## the reaction CC(O)O* → CO2* + C* on Pt(111)
harmonic transition-state theory on optB88-vdW//rev-vdW-DF2 results
remark: the same calculation in rev-vdW-DF2 missed its lab check on barriers
log10 kf(200 °C) in s⁻¹: 10.2
log10 kf(300 °C) in s⁻¹: 10.9
log10 kf(400 °C) in s⁻¹: 11.5
lg(k_rev/s⁻¹) at 300 °C, site-normalised, unit coverages: 2.4

## hydroxylated monoclinic HfO2(001) (bridging OH density 7.6 nm⁻²), band of the bend of OH bonded to two Hf (the 3rd highest in wavenumber of 4 such; 2 modes per cell) at the reacting site before the step O-H* + (O)2HfCl2* → (O)3HfCl* + HCl (earlier: HfCl4 binds at O-H and loses Cl as HCl, then the grafted group loses Cl as HCl to another O-H; one surface proton had also moved), 1.1 nm² surface cell
r2SCAN+rVV10 results
relative contribution of the named vibration to the band: 74 %